Computed values

- Ta4WRu (space group P4/mmm): optB88-vdW (remark: doubtful: it includes the strain energy of another functional's geometry) heat of formation -0.23 eV/atom
- ordered TaSe0.75S1.25 (space group Cm, monoclinic): HSE06+D3(BJ) heat of formation -1.11 eV/atom